DFT results

With PBEsol, we obtain for Sr3CaS4 (P4/mmm) a hole mass (harmonic mean over directions) of 0.496 m_e, a shear modulus (Hill average) of 35.88 GPa, a Young's modulus (Hill average) of 88.37 GPa, an elastic constant C11 of 99.83 GPa and an elastic constant C12 of 45.11 GPa.
Calculations on the (100) surface of RhAgTe4 (P2/m) (5.1 Å film) with PBEsol (remark: doubtful) yield a work function of 4.79 eV.
With PET-MAD-S 1.6 (machine-learned potential), we obtain for Cd2Hg8SeS3Te6 (Pm) a transverse speed of sound in a polycrystal of 1.331 km/s and an elastic Debye temperature of 140.7 K.
Calculations on Nb2CrRuN2 (P4mm) with PBEsol yield a volume of 11.3 Å³ per atom.
Calculations on a freestanding sheet of ruthenium diselenide (C2/m) (2L) with rVV10 yield an electron affinity of 4.58 eV.
With r²SCAN+rVV10, we obtain for neutral H_{i} in ScZn2Ge (P4/mmm) (32-site supercell, all Δμ = 0 relative to the elemental phases) (remark: doubtful) a defect formation energy of 0.31 eV.
With r²SCAN+rVV10, we obtain for a neutral F vacancy in Cs2RbFeF6 (Fm-3m) (30-atom cell) a net spin moment of the cell of 14 μB.
Calculations on a freestanding sheet of Hf3S4Se2 (P31m) (3L) with r²SCAN+D3(BJ) yield a cleavage energy of 0.35 J/m².
Calculations on LaYCu2O4 (P-3m1) with r2SCAN yield a calculated widest gap near the Fermi level of 2.873 eV and a calculated gap between filled and empty levels of 2.873 eV.
Calculations on the (001) surface of LaBi2Sb2 (Cmcm) (4.7 Å film) with LDA yield a work function of 3.80 eV.
With r²SCAN+D3(BJ), we obtain for a freestanding sheet of MnCoO4 (C2/m) (layer number N = 1) an ionization potential of 8.16 eV.
Calculations on a (110)-oriented surface of Pd8Au2Te (C2/m) (film 3.9 angstroms in thickness) with optB88-vdW yield a density of states within about 0.2 eV of the Fermi level of 1.230 states/eV per atom.
Calculations on Ba2Ag4InSn3 (C222) with HSE06 yield a density of states within about 0.4 eV of the Fermi level of 0.441 states/eV per atom.
With MVS, we obtain for a (010)-oriented surface of Sc6Se5 (C2/m) (film 11.3 angstroms in thickness) a density of states within about 0.2 eV of the Fermi level of 0.705 states/eV per atom.
With PBEsol, we obtain for a (0001)-oriented surface of Co3Ga2Al2 (R-3m) (film 12.8 angstroms in thickness) a work function of 4.83 eV.
With r²SCAN+SOC, we obtain for Y_{Pd} in MoSi2-type Ti2Pd (substitution level 1/9) a density of states within about 0.4 eV of the Fermi level of 0.886 states/eV per atom.